| Crystal | Symmetry | Theory | Remark | Mixing energy relative to Fe4Pd5 and Fe4Pt5 in the I4/mmm structure [meV atom⁻¹] |
|---|---|---|---|---|
| Fe4Pd2Pt3 | Fmm2 | MS1 | doubtful: it includes the strain energy of another functional's geometry | -20.55 |